r²SCAN predicts that Ga3La in C2/m has a density of states within about 0.4 eV of the Fermi energy of 0.256 states/eV per atom. GGA-PBEsol gives the point defect Zr(i)× in SnZr2 in Pnma (24 atoms/cell) a density of states within about 0.4 eV of the Fermi energy of 0.819 states/eV per atom. TPSS gives Pd substituting for Ta (6-fold site) in Ta4AlC3 in P63/mmc (12.5% Pd) a density of states within about 0.4 eV of the Fermi energy of 0.291 states/eV per atom. GGA-PBEsol predicts that cubic Laves phase Co2Sc has a density of states within about 0.4 eV of the Fermi energy of 1.220 states/eV per atom, a spin polarization ratio near the Fermi energy of -33.63 % and a maximum local spin moment of 0.831 Bohr magnetons.